Simulation summary

Q: What does HSE06 ΔSCF on r2SCAN+rVV10 geometries give for an F atom (bonded to C; one of 6 alike) of intact adsorbed octafluorocyclobutane on surface-hydroxylated m-HfO2(-111) (2.3 OH_t and 2.3 OH_br per nm²) (adsorbed at a surface density of 0.76 × 10¹⁴ per cm²) (remark: its lab check passed, but had no case like this)?
A: The F 1s BE (vs. E_vac of the adsorbate-free surface, one-point calibration to experiment) is 694.36 eV.

Task: estimate the r2SCAN ΔSCF on r2SCAN+rVV10 geometries result for a surface F atom (bonded to 2 Al; 1.5 Å below the adsorbate-free surface's top heavy atom) beside reacted NF3 (split into NO (with O from the slab, with no bond to the surface) and 3 × F (on Al)) on amorphous Al2O3 with a surface fluorine density of 7.2 nm⁻² (adsorbed at a surface density of 0.90 × 10¹⁴ per cm²) (remark: its lab check passed, but had no case like this; one small patch, and a learned potential made the glass; the surface is metastable, as it has a lower form; other products may be lower).
Answer: F 1s BE (vs. E_vac of the adsorbate-free surface, one-point calibration to experiment) 692.22 eV